{"formula": "a-Si3N4 slab terminated by NH2 (4.3 nm⁻²) and NH (4.3 nm⁻²)", "case": "reaction [C2H3O2]* + WF6 → F* + [C2H3O2]WF5 at a full inhibitor layer of acetic acid (bound by AcOH + NH2* → C2H3O2* + NH3; 4.3 per nm²), less one molecule per cell,, supercell area of 1.16 nm²", "xc": "r2SCAN+rVV10", "remark": "an unconfirmed saddle; one patch of a glass that a learned potential made; the slab has a lower form", "Bader net atomic charge of the reacting Si at the saddle point [e]": 3.20, "Bader net atomic charge of the reacting O at the saddle point [e]": -1.24, "Bader net atomic charge of the reacting W at the saddle point [e]": 3.34, "Bader net atomic charge of the reacting F at the saddle point [e]": -0.82}